When Ca replacing Al at an edge-type threading dislocation with an a-type Burgers vector in AlN (aluminum nitride) (P6_3mc) (Burgers vector 1/3⟨11-20⟩, line along [0001], glide plane (1-100), core structure: 4 ring, one defect per 10.0 Å of line) is calculated with r²SCAN, the Ca nearest-neighbour distance at the dislocation core (q = -1) is 2.34 Å, the Löwdin atomic charge of Ca at the dislocation core (defect charge state -1) is 1.82 e, the distance from the dislocation core center to the most stable site, q = -1 is 0.5 Å and the percentage excess in Voronoi volume, in the pristine core, at its preferred site in charge state -1 is 8.5 %.